Calculated properties

According to r²SCAN+rVV10, tris(dimethylamino)silane adsorbed on a full inhibitor layer of (dimethylamino)trimethylsilane (bound by SiMe3(NMe2) → SiC5H14N* + ½ H2; 1.9 per nm²), less one molecule per cell, on bare Ru(0001) (1.57 nm² cell) has a shortest distance from the molecule's H to the surface's Ru of 1.77 Å, a height of the precursor's Si above the undisturbed layer's top heavy atom of -1.2 Å and a net Bader charge of the adsorbed molecule of 0.05 e.